Calculated properties

| formula | space group | system | experiment | functional | remark | result |
|---|---|---|---|---|---|---|
| rhombohedral InAlNAs | R3m, No. 160 | - | - | DFT-PBEsol | - | DOS within ~0.2 eV of EF 0.099 states/eV per atom |
| SnGe3Se3Te | Pm | - | - | DFT (LDA) | doubtful | electron band mass 0.34 m0 |
| zinc-blende carborundum | - | - | formation enthalpy = -62.7 kJ/mol (3C, 298 K) | r2SCAN+D4 | doubtful: it includes the strain energy of another functional's geometry | formation energy -0.38 eV atom⁻¹ |
| GaAlNP | P3m1 | -2% biaxial strain in the (10-10) plane | - | PET-OMAD-S (machine-learned potential) | - | total energy per atom referenced to zero strain 8.365 meV per atom; mean biaxial stress (tension positive) -4.448 GPa |
| monoclinic LiCo3O6 | C2/m, No. 12 | +2% (001) biaxial strain | - | DFT-PBEsol | - | V/N 9.9 Å³ per atom |
| Fe5Ni | Cmmm | - | - | DFT-PBE | - | net magnetization 2.29 μB/atom |
| RbNaF2 | R-3m | on the lattice of CsNaF2 | - | PBE+D4 | - | calculated lowest direct bandgap 5.098 eV |
| calcite-type gallium orthoborate | - | +1% (10-10) biaxial strain | - | DFT-PBEsol | doubtful | directional harmonic mean hole mass ⟨1/mh*⟩⁻¹ 1.381 m0 |
| orthorhombic Ga2AlPAs2 | Imm2, No. 44 | -1% (001) biaxial strain | - | HSE06@PBE | - | calculated lowest direct bandgap 1.892 eV |
| gamma-P3N5 | Imm2 | -2.4% biaxial strain in the (001) plane | - | PBEsol+D3(BJ) | - | electron band mass 1.10 m0 |
| tetragonal Tl2Pb2CuO6 | I4/mmm, No. 139 | - | - | DFT-r2SCAN | - | DOS within ~0.4 eV of EF 0.084 states/eV per atom |
| rhombohedral Hg7S4Se3 | R3m, No. 160 | - | - | PBEsol+D3(BJ) | - | formation energy -0.31 eV atom⁻¹ |
| rhombohedral Li2TaNbO6 | R3, No. 146 | P = 8 GPa | - | DFT-PBE | - | calculated lowest direct bandgap 3.628 eV |
| titanium(III) nitride (TiN) | - | [001] axis strained uniaxially by +2% | - | MEAM (force field) | - | total energy per atom referenced to zero strain 6.788 meV per atom; σ (uniaxial, tension positive) 11.10 GPa |
| orthorhombic Sn2GePb | Pmm2, No. 25 | - | - | MS2 | - | DOS within ~0.2 eV of EF 0.124 states/eV per atom |
| tetragonal CTiO4 | I4_1/amd, No. 141 | - | - | MACE-MPA-0 (machine-learned potential) | - | V/N 8.7 Å³ per atom |